Compound, Symmetry, experiment, Theory, Calculated bandgap energy [eV]
monoclinic Li2Ag2MgCl6, #12, -, HSE06, 4.49
monoclinic NaMgBeF5, #15, -, HSE06, 9.53
monoclinic ThTe2Cl2, #12, -, HSE06, 0.00
LuRhPo, F-43m, -, HSE06, 0.00
orthorhombic N2H9InP2O8, #43, -, HSE06, 5.97
orthorhombic La3PTe2, #71, -, r2SCAN+rVV10, 0.00
trigonal Ag2InAlO4, #164, -, HSE06, 2.05
rhombohedral Sr13Y6F43, #146, -, HSE06, 1.24
orthorhombic trichloroethane, #62, -, HSE06, 6.11
hexagonal Co3Ir, #194, -, HSE06, 0.00
zinc-blende BeSe, F-43m, band gap = 4.2 eV, HSE06, 3.49
monoclinic magnesium pyrovanadate, #12, -, HSE06, 3.99